compound	space group	functional	cell volume per atom [Å³ per atom]
monoclinic ordered Sn0.25Si0.75O2	C2	rigid-ion Morse (force field)	14.8
ZnGa2SiO6	P4/mmm	DFT-PBEsol	9.9